When the reaction N-H* + Sn(NMe2)4 → N-Sn(NMe2)3* + HNMe2 (first ligand exchange) on NH2-covered α-cristobalite SiO2(101) (4.9 groups per 100 Å²) (1.63 nm² supercell) is calculated with ωB97M-V//r2SCAN+rVV10 (remark: r2SCAN+rVV10 missed its lab check on barriers; the surface is metastable, as it has a lower form), the transition-state energy relative to the adsorbed state is 0.77 eV, the transition-state energy relative to the separated reactants is -0.13 eV, the activation energy of the reverse reaction starting from the adsorbed products is 0.68 eV and the energetic span of the reaction path, desorption included (largest rise from any state to a later one) is 0.77 eV.

When the reaction Ge-H* + SiMe3(NMe2) → Ge-SiMe3* + HNMe2 (ligand exchange on a hydrogen-ended surface) on Ge(111) with each top-layer Ge atom bearing one H (1.25 nm² supercell) is calculated with r2SCAN+rVV10 (remark: not checked against measurements), the transition-state energy relative to the adsorbed state is 1.07 eV, the transition-state energy relative to the separated reactants is 0.66 eV, the activation energy of the reverse reaction starting from the adsorbed products is 1.02 eV and the energetic span of the reaction path, desorption included (largest rise from any state to a later one) is 1.07 eV.

When the etch step (*Si)(*SiH)SiF2 + H2O(g) → (*SiH)SiF2(OH) + *SiH (H2O breaking the Si-Si back bond; once the site has reacted with 1 HF) on H/Si(110) at a coverage of one H on every top-layer Si atom (cell area 1.25 nm²) is calculated with HSE06-D3(BJ)//r2SCAN+rVV10 with a ωB97M-V cluster correction (remark: r2SCAN+rVV10 missed its lab check on barriers; a higher saddle may lie on the way), the intrinsic activation barrier (referenced to the adsorbed reactants) is 0.90 eV, the transition-state energy relative to the separated reactants is 0.70 eV and the backward barrier is 2.34 eV.

We ran optB88-vdW//r2SCAN+rVV10 on the reaction O-H* + MoOF4 → O-MoF4(OH)* on amorphous HfO2 surface bearing 6.7 OH groups per nm² (surface cell area 1.19 nm²) (remark: r2SCAN+rVV10 missed its lab check on barriers; a higher saddle may lie on the way; includes a rearrangement of the surface; one patch of a glass that a learned potential made; other bonds change too; the adsorbed molecule has a nearly broken bond; the saddle may be that of another motion) and found that its ΔE‡ (from the adsorbed state) is 1.34 eV.

We ran HSE06-D3(BJ)//r2SCAN+rVV10 on the reaction C3H7Cl2Si* + H2O → C3H8Cl2OSi + H* at a full inhibitor layer of trichloro(propyl)silane (bound by Si(nPr)Cl3 + H* → SiC3H7Cl2* + HCl; 2.6 per nm²) on a-Si3N4 with 4.3 NH2/nm² and 4.3 NH/nm² (surface cell area 1.16 nm²) (remark: r2SCAN+rVV10 missed its lab check on layers' densities and losses; a higher saddle may lie on the way; its edge-sharing tetrahedra may be unusually reactive; one patch of a glass that a learned potential made; the slab has a lower form) and found that its ΔE‡ (from the adsorbed state) is 1.22 eV and its transition-state energy relative to the separated reactants is 0.91 eV.

When the reaction O-H* + RuCpEt(CO)2 → O-Ru(C5H5)(CO)2* + C2H6 (RuCpEt(CO)2 = dicarbonyl(cyclopentadienyl)(ethyl)ruthenium) on native copper oxide modeled as Cu2O(100) with 5.6 bridging OH nm⁻² (surface cell area 1.43 nm²) is calculated with r2SCAN+rVV10 (remark: this method missed its lab check on barriers), the ΔE‡ (from the adsorbed state) is 1.75 eV and the transition-state energy relative to the separated reactants is 0.91 eV.

When the reaction Ru(dmpd)2 → Ru(dmpd)* + dmpd* (Ru(dmpd)2 = bis(2,4-dimethylpentadienyl)ruthenium) on Mo native oxide, modeled as a-MoO3 with 4.1 OH/nm² (surface cell area 1.46 nm²) is calculated with rev-vdW-DF2//r2SCAN+rVV10 (remark: r2SCAN+rVV10 missed its lab check on barriers; a structure isn't fully relaxed; from a constrained structure, not a true saddle; includes a surface proton's move; its electronic state is in doubt; one patch of a glass that a learned potential made), the ΔE‡ (from the adsorbed state) is 2.33 eV.

When the reaction O-H* + HfCl4 → O-HfCl3* + HCl (first ligand exchange) on hydroxylated h-La2O3(0001) with 10.0 OH/nm² (1.20 nm² supercell) is calculated with ωB97M-V//r2SCAN+rVV10 (remark: r2SCAN+rVV10 missed its lab check on barriers; a higher saddle may lie on the way; a lower path may exist; other bonds change too; the saddle may be that of another motion), the transition-state energy relative to the adsorbed state is 2.03 eV, the transition-state energy relative to the separated reactants is -2.00 eV and the Ea,rev (from an intermediate) is 2.00 eV.